bare (0001) surface of α-Al$_{2}$O$_{3}$, surface Al atom (bonded to 3 O, and to F of the adsorbate; 0.3 Å above the adsorbate-free surface's top heavy atom) beside reacted WF6 (split into F4W (on Al and O) and 2 × F (on Al)), coverage 0.73 per nm² | HSE06 ΔSCF on r2SCAN+rVV10 geometries (remark: its lab check passed, but had no case like this; its calibration, in a metal, may not carry over; other products may be lower) | core-level Al 2p3/2 binding energy (from the vacuum level of the adsorbate-free surface, calibrated to one measured line): 79.17 eV
clean (10$\bar{1}$0) surface of AlN, surface Al atom (bonded to 3 N, and to C of the adsorbate; level with the adsorbate-free surface's top heavy atom) beside reacted AlMe3 (split into C2H6Al (on Al and N) and CH3 (on Al)), coverage 1.08 per nm² | r2SCAN ΔSCF on r2SCAN+rVV10 geometries (remark: its lab check passed, but had no case like this; its calibration, in a metal, may not carry over; other products may be lower) | core-level Al 2p3/2 binding energy (from the vacuum level of the adsorbate-free surface, calibrated to one measured line): 78.31 eV
bare RuAl(110), surface Al atom (bonded to 6 Ru and 3 Al, and to Cl of the adsorbate; level with the adsorbate-free surface's top heavy atom) beside reacted ClF3 (split into Cl (on Al and Ru), F (on Al and Ru) and 2 × F (on Al)), coverage 1.00 per nm² | r2SCAN ΔSCF on r2SCAN+rVV10 geometries (remark: its lab check passed, but had no case like this; its calibration, in a metal, may not carry over; other products may be lower) | core-level Al 2p3/2 binding energy (from the Fermi level, calibrated to one measured line): 72.28 eV
clean (110) surface of NiAl, surface Al atom (bonded to 6 Ni and 4 Al, and to C of the adsorbate; level with the adsorbate-free surface's top heavy atom) beside reacted GaMe3 (split into C2H6Ga (on Ni) and CH3 (on Al and Ni)), coverage 1.08 per nm² | r2SCAN ΔSCF on r2SCAN+rVV10 geometries (remark: its lab check passed, but had no case like this; its calibration, in a metal, may not carry over; other products may be lower) | core-level Al 2p3/2 binding energy (from the Fermi level, calibrated to one measured line): 72.68 eV